Simulation summary

conversion of adsorbed C5H4Et and one O adatom into the adsorbates cyclo[C(CHCH3)CHCHCHCH] and OH on Ru(0001)
functional: harmonic transition-state theory on rev-vdW-DF2
remark: this method missed its lab check on barriers
log10 of the forward reaction rate per site in s⁻¹ at unit coverages and 200 °C: 0.6
log10 of the forward reaction rate per site in s⁻¹ at unit coverages and 300 °C: 2.8
log10 of the forward reaction rate per site in s⁻¹ at unit coverages and 400 °C: 4.3
300 °C reverse rate constant per site at unit coverages, log10(k/s⁻¹): 3.5

the reaction CH4* → CH3* + H* on Mo(321)
functional: harmonic transition-state theory on optB88-vdW//rev-vdW-DF2
remark: the same calculation in rev-vdW-DF2 missed its lab check on barriers
log10 kf(200 °C) in s⁻¹: 6.5
log10 kf(300 °C) in s⁻¹: 7.3
log10 kf(400 °C) in s⁻¹: 8.0
300 °C reverse rate constant per site at unit coverages, log10(k/s⁻¹): 0.0
base-10 logarithm of the reactive sticking coefficient at 300 °C: -4.6